Calculated properties

With r²SCAN+rVV10, we obtain for the band of the O-H stretch of weakly hydrogen-bonded OH bonded to Si (the lower in wavenumber of 2 such; one mode per cell) at the reacting site after the step Hf-O-H* + AlMe3 → Hf-O-AlMe2* + CH4 (earlier: HfCl4 binds at O-H and loses Cl as HCl, then H2O replaces the grafted group's Cl with OH, releasing HCl (three times)) on SiO<sub>2</sub>(101) (α-cristobalite, 4.9 single silanols/nm²) (slab model with a cell area of 1.6 nm²) (remark: such values missed their lab check in r2SCAN+rVV10; the product may have lower forms) a harmonic frequency of 3700 1/cm and a harmonic frequency of the deuterated isotopologue (D replacing H) of 2694 1/cm.